monoclinic CrSnF4 [#15] (at 300 kelvin) was studied in r²SCAN+U, where its frequency at which the normalised accumulated lattice thermal conductivity reaches 50% equals 49 1/cm and its frequency at which the normalised accumulated lattice thermal conductivity reaches 90% equals 317 1/cm.
orthorhombic CaGa2S4 [#66] (at 300 kelvin) was studied in DFT-r2SCAN, where its frequency at which the normalised accumulated lattice thermal conductivity reaches 50% equals 59 1/cm and its frequency at which the normalised accumulated lattice thermal conductivity reaches 90% equals 161 1/cm.
Within r²SCAN+rVV10, monoclinic Ba2ZnSi2S7 [#15] (at 300 kelvin) is found to have a frequency at which the normalised accumulated lattice thermal conductivity reaches 50% of 33 1/cm and a frequency at which the normalised accumulated lattice thermal conductivity reaches 90% of 81 1/cm.
Within DFT-r2SCAN, HfAuGa [F-43m] (at 300 K) is found to have a frequency at which the normalised accumulated lattice thermal conductivity reaches 50% of 47 1/cm and a frequency at which the normalised accumulated lattice thermal conductivity reaches 90% of 101 1/cm.
Within DFT-r2SCAN, Ho2Be2SiO7 [P-421m] (at 300 K) is found to have a frequency at which the normalised accumulated lattice thermal conductivity reaches 50% of 54 1/cm and a frequency at which the normalised accumulated lattice thermal conductivity reaches 90% of 183 1/cm.
Within DFT-r2SCAN, Sr6CuRu2O12 [C2/m] (at 300 K) is found to have a frequency at which the normalised accumulated lattice thermal conductivity reaches 50% of 55 1/cm and a frequency at which the normalised accumulated lattice thermal conductivity reaches 90% of 239 1/cm.
Within DFT-r2SCAN, rhombohedral MgIn2TiO6 [#146] (at 600 kelvin) is found to have a frequency at which the normalised accumulated lattice thermal conductivity reaches 50% of 66 1/cm and a frequency at which the normalised accumulated lattice thermal conductivity reaches 90% of 125 1/cm.
Within r²SCAN+U+rVV10, orthorhombic VOCl [#59] (at 600 kelvin) is found to have a frequency at which the normalised accumulated lattice thermal conductivity reaches 50% of 75 1/cm and a frequency at which the normalised accumulated lattice thermal conductivity reaches 90% of 388 1/cm.